First-principles data

formula; case; method; remark; result
organosilicate glass (SiCOH) with one methyl group to each Si (modelled as Si22C22O33H66); one triplet O2 molecule, at one cell's bottleneck, centred 1.5 Å from the nearest atom of the undisturbed glass, closest contact O to H 2.47 Å, at the transition state; r2SCAN+rVV10; "the glass is a bond-switching model; the search can miss sites where the gas takes an electron or reacts; the gas only turns or shifts at the saddle; the top is approximate, as no saddle converged"; "total Bader charge of the molecule -0.03 e; spin moment on the molecule normalized to the free-molecule value 0.99; molecular bond length 1.224 Å; maximum displacement d_max of any glass atom 1.58 Å; glass strain energy 0.21 eV"
amorphous SiO2 with 4.1 OH per nm²; reaction O-H* + SiMe2(tBu)(NMe2) → O-SiMe2(tBu)* + HNMe2 (SiMe2(tBu)(NMe2) = (tert-butyl)(dimethylamino)dimethylsilane), 1.45 nm² cell; r2SCAN+rVV10; "one patch of a glass that a learned potential made; the slab has a lower form"; "q_Bader of the reacting O atom at the transition state -1.60 e; q_Bader of the reacting H atom at the transition state 0.49 e; q_Bader of the reacting Si atom at the transition state 2.92 e; q_Bader of the reacting N atom at the transition state -1.33 e"
clean Cu(111); "surface Cu atom (bonded to 9 Cu, and to O of the adsorbate; 0.1 Å above the adsorbate-free surface's top heavy atom) beside intact adsorbed tBuCOOH, θ = 1.14 nm⁻²"; PBEsol ΔSCF on r2SCAN+rVV10 geometries; its lab check passed, but had no case like this; "binding energy Eb of the copper 2p3/2 level with respect to the Fermi energy after calibration to one experimental line 932.47 eV; binding energy offset of the copper 2p3/2 photoemission peak from the substrate's own peak -0.34 eV"
reaction of HF with InCl2(H2O)–NH2 (model compound for InN) that cleaves the In–N linkage in aqueous solution; 3 additional explicit waters, etchant concentration 1 mol/L, via initial coordination of the entering group to the metal; LC-ωPBE-D3(BJ)/SMD//B3LYP-D4; "this method missed its lab check; includes the metal's uptake of water; the metal may hold too few waters"; "ΔG of the reactant complex vs. separated reactants (25 °C) -28.5 kJ mol⁻¹; Gibbs energy of activation Δ‡G for TS1 measured from the isolated reactants (formation of the In-F bond, 25 °C) 5.7 kJ mol⁻¹; ΔG of the intermediate vs. separated reactants (bond intact, new ligand other than H2O on the metal, 25 °C) -32.1 kJ mol⁻¹; free energy of the second transition state (In–N bond breaking) relative to the isolated reactants at 25 °C 30.2 kJ mol⁻¹; product-complex free energy at 25 °C, referenced to the free reactants -6.2 kJ mol⁻¹"
a-In–Ga–Zn–O with cation ratio In:Ga:Zn = 1:3:2; "O atom (of a hydroxyl; neighbours Ga at 1.86 Å (which has 4 O), In at 2.13 Å (5 O); H at 0.973 Å; 0.97 Å from the defect) at interstitial H (charge +1; as a hydroxyl; nearest metals Ga at 2.3 Å, Zn at 2.7 Å, In at 2.7 Å, Ga at 2.9 Å and In at 2.9 Å), broadening = 1 eV, energy calibrated to expt. ZnO peak"; r2SCAN with a full core hole; "not checked against measurements; a learned potential made the glass"; σ_peak of the O K-edge absorption (single peak) 1.96 Mb
clean W(110); "reaction TaCl5 → TaCl4* + Cl* at a full inhibitor layer of aniline (bound by aniline → C6H6N* + ½ H2; 2.0 per nm²), in-plane cell area 1.48 nm²"; r2SCAN+rVV10; the inhibitors move aside, over an unknown barrier; "d(Ta–Cl) of the reacting pair at the TS 3.40 Å; d(Ta–W) of the reacting pair at the TS 4.47 Å; d(Cl–W) of the reacting pair at the TS 2.93 Å"
a-InGaZnO4:H_i; number of atoms: 168, sample index: 7, Fermi level: CBM, reference: ½H2; DD-PBE0; "a learned potential made the glass; not checked against measurements; includes a lasting rearrangement of the glass"; formation energy of the charge -1 defect at its most stable site as an OH group with two electrons trapped alongside -0.45 eV
AlN(10-10), with one OH on each top Al and one H on each top N, after adsorbing 8.6 HF per nm²; reaction HF(g) → HF(surface, split or whole), 0.93 nm² slab cell; r2SCAN+rVV10; "not checked against measurements; a rebuilt layer, which a real surface needn't reach; the starting surface has a lower form"; "mean reaction energy between zero coverage and this coverage -2.08 eV; mean differential reaction energy over the coverage step from 6.5 per nm² to this coverage -1.84 eV"